Formula & Space group & System & Method & Result \\
\hline
cubic Al3Sc & No. 221 & L12-ordered, fully relaxed [210] tensile test & GGA-PBEsol & true stress at 1% tensile strain 1.78 GPa; true stress at 2.5% tensile strain 4.17 GPa; true stress at 5% tensile strain 7.22 GPa; true stress at 7.5% tensile strain 8.72 GPa; true stress at 10% tensile strain 9.81 GPa; true stress at 12.5% tensile strain 10.8 GPa \\
gaseous IrCp(CO)(thf)⁻ & - & doublet, in loosely held pieces, anion of: carbonyl(cyclopentadienyl)(tetrahydrofuran)iridium & ωB97X-D3(BJ) & Hirshfeld atomic charge of Ir -0.11 e; integrated spin density on the Ir atom (Hirshfeld partitioning) 0.69 \\